## zinc-blende indium arsenide, Cd atom occupying an In lattice site (Cd(In)), net charge -1 e
r²SCAN results
remark: the host's gap nearly or wholly closes in this functional
on-site IFC of Cd (isotropic): 5.8 eV/Å²